Calculated properties

compound; space group; method; calculated bandgap [eV]; experiment
triclinic CuWO4; P-1; DFT-r2SCAN; 0.00; band gap 2.3 eV